Y₃N₂ (R3̄m) by r²SCAN+rVV10 → compression modulus 103 GPa
antiperovskite Sr₃GeO (Pnma) by DFT (r2SCAN) → compression modulus 49 GPa
BiMnO3 (Pnma) by r²SCAN+rVV10 → compression modulus 175 GPa
Li₃Sc₅Se₈ (R3̄m) by DFT (r2SCAN) → compression modulus 62 GPa
Sr2Pd2Cd (Immm) by DFT (r2SCAN) → compression modulus 55 GPa
Ba5Au4 (Cmce) by DFT (PBEsol) → compression modulus 30 GPa
BaCuGa (P63/mmc) by DFT (r2SCAN) → compression modulus 42 GPa
YZr₂N₃ (I4/mmm) by DFT (PBEsol) → compression modulus 232 GPa
Ce₂FeRu₃ (R3̄m) by DFT (r2SCAN) → compression modulus 143 GPa
BiCo2O6 (P-31m) by r²SCAN+U → compression modulus 192 GPa
Sr₂La₂O₅ (C2/m) by DFT (r2SCAN) → compression modulus 85 GPa
EuRu₂As₂ (I4/mmm) by DFT (r2SCAN) → compression modulus 80 GPa
MgMnO₃ (R3̄) by DFT (r2SCAN) → compression modulus 184 GPa
Fe₂Be (I4/mcm) by DFT (r2SCAN) → compression modulus 154 GPa
Y₂Cu₂Sn (Cmmm) by DFT (r2SCAN) → compression modulus 79 GPa
Sc₅Sn₃ (P6₃/mcm) by DFT (r2SCAN) → compression modulus 77 GPa
LiTaTeO₆ (R3) by r²SCAN+rVV10 → compression modulus 126 GPa
AgCdSb (F4̄3m) by r²SCAN+rVV10 → compression modulus 72 GPa
Mg2Al3B10 (P6/mmm) by DFT (r2SCAN) → compression modulus 183 GPa
Y₂FeCo₂ (Immm) by DFT (r2SCAN) → compression modulus 92 GPa
SrSn₃Te₄ (P4/mmm) by r²SCAN+rVV10 → compression modulus 41 GPa
Ti4C3S (P63/mmc) by DFT (r2SCAN) → compression modulus 219 GPa
Sc₆Sb₅Se (C2/m) by DFT (r2SCAN) → compression modulus 72 GPa
HfZr3N2 (P-3m1) by DFT (r2SCAN) → compression modulus 163 GPa
Ac₂Ga₂Te (R3̄m) by r²SCAN+D4 → compression modulus 59 GPa
cementite-type Pd₃P by DFT (PBEsol) → compression modulus 184 GPa
LuNi₅ (P6/mmm) by DFT (r2SCAN) → compression modulus 173 GPa
T2-V₅SiB₂ by DFT (PBEsol) → compression modulus 240 GPa
Zr₄Os₂In₅ (P2/m) by DFT (r2SCAN) → compression modulus 102 GPa
Gd₂O₂Te (I4/mmm) by DFT (r2SCAN) → compression modulus 82 GPa
Ca3Ni6RuB2 (Cm) by DFT (r2SCAN) → compression modulus 117 GPa
La₄P₃S (Cmmm) by r²SCAN+rVV10 → compression modulus 81 GPa